DFT results

[r²SCAN+D4] antimony selenobromide (space group P21/m), (10-2) face: E_vac − E_VBM = 5.95 eV
[r2SCAN meta-GGA] WLaCaLiO6 (space group P-1), (01-1) face: E_vac − E_VBM = 5.34 eV
[r2SCAN meta-GGA] β-lithium nitride, (10-10) face: E_vac − E_VBM = 2.56 eV
[r²SCAN+U+rVV10] alpha-vanadium(IV) oxide sulfate, (001) face: E_vac − E_VBM = 7.52 eV